Simulation summary

| Formula | Case | Theory | Remark | Bader charge of the attacked Al [e] | Bader charge of the leaving O [e] |
|---|---|---|---|---|---|
| amorphous Al2SiO5 | reaction Al-O + NH3 → Al-NH2 + H-O of one molecule with one Al-O bond, at one 1.7 Å bond picked for a low transition state, with the attacked Al bonded to 4 O, and the leaving O to 2 Al at an angle of 126° to the bond, before the molecule comes | r2SCAN+rVV10 | a learned potential made the glass | 2.48 | -1.62 |